According to GGA-PBEsol, a Cd-for-Cu substitution (Cd_Cu) in 2H-YCuO₂ in P6₃/mmc, hexagonal (1/8 substitution) has a net spin moment of the cell of 0.938 μB and a largest spin moment on one atom of 0.173 μB. At the AM05 level, S substituting for Cl in Cs2AgAuCl2Br4 in I4/mmm (1 in 8) shows a net spin moment of the cell of 1 μB and a largest spin moment on one atom of 0.848 μB. According to r²SCAN, a Nb-for-Ga substitution (Nb_Ga) in chalcopyrite CuGaSe₂ in I4̄2d, tetragonal (1/10 substitution) has a net spin moment of the cell of 2 μB and a largest spin moment on one atom of 1.321 μB. According to SOGGA, a Ru-for-Ta substitution (Ru_Ta) in M'-type GdTaO₄ (1/4 substitution) has a net spin moment of the cell of 31 μB and a largest spin moment on one atom of 6.806 μB.